According to r2SCAN, La4IrSe2S (P2/m) has a cell parameter a of 7.497 angstrom, a unit-cell edge length b of 4.187 angstrom and a c-axis lattice parameter of 7.585 angstrom.
At the PET-OMat-S (machine-learned potential) level, a neutral Co vacancy in Fe3Co2Ni7 (Amm2) (24-atom cell, from the pure elements) shows a formation energy of 1.71 eV.
According to vdW-DF3-opt1, Hf4Mn2Ir4NiPtAl4 (I-42m) has an average DOS within approximately ±0.4 eV of the Fermi level of 0.475 states/eV per atom and a ΔE_mix vs. P-4m2 Hf2MnIr2NiAl2 and P-4m2 Hf2MnIr2PtAl2 of 0.108 meV atom⁻¹.
According to mBJ, ordered Cs0.5Rb0.5KPtTe2 (C2) (remark: doubtful) has a hole effective mass m_h* harmonically averaged over directions of 1.455 m₀.
At the PBEsol level, the (11-20) surface of CaCu3 (R-3m) (6.2 Å film) (remark: doubtful) shows an average DOS within approximately ±0.2 eV of the Fermi level of 0.383 states/eV per atom.
At the r2SCAN level, the (110) surface of Co4PdNi (Amm2) (4.3 Å film) (remark: doubtful: it includes the strain energy of another functional's geometry) shows a surface energy γ of 2.22 J/m^2.
At the BEEF-vdW level, the (11-20) YGaSe2 surface (R-3m) (10.1 Å thick film) (remark: doubtful: it includes the strain energy of another functional's geometry) shows a surface energy γ of 0.66 J/m^2.
According to r²SCAN+SOC, the (001) surface of LaIr4B4 (P42/n) (7.9 Å film) (remark: doubtful: it includes the strain energy of another functional's geometry) has a surface energy γ of 2.09 J/m^2.